First-principles data

Sc4SnN3 (P63/mmc), (10-10) surface by r2SCAN (remark: on (10−10), next to Sc and Sn) => kinetic barrier to dissociative adsorption of H₂ gas with the r2SCAN meta-GGA 0.19 eV, kinetic barrier to dissociation of surface-bound H₂ with the r2SCAN meta-GGA 0.36 eV, TS energy for H₂ bond scission calculated with the r2SCAN meta-GGA 0.19 eV
YHf₃N₄ (yttrium hafnium nitride) (No. 194), (0001) slab by r2SCAN (remark: on (0001), nearest to Y) => kinetic barrier to dissociative adsorption of H₂ gas with the r2SCAN meta-GGA 0.077 eV
ordered Ga₀.₂₅Al₀.₇₅P (No. 215), (100) slab by r2SCAN (remark: on (100), nearest to Al and P) => kinetic barrier to dissociative adsorption of H₂ gas with the r2SCAN meta-GGA 0.319 eV, TS energy for H₂ bond scission calculated with the r2SCAN meta-GGA 0.32 eV
BaRu₂O₈ (barium ruthenium oxide) (No. 12), (110) slab by r2SCAN (remark: on (110), nearest to O) => kinetic barrier to dissociative adsorption of H₂ gas with the r2SCAN meta-GGA 0.6 eV, TS energy for H₂ bond scission calculated with the r2SCAN meta-GGA 0.60 eV